DFT results

Formula & Space group & Method & Effective mass of electrons [m_e] \\
\hline
Pb$_3$SeTe$_2$ & P$\bar{3}$m1, trigonal & PBEsol & 0.12 \\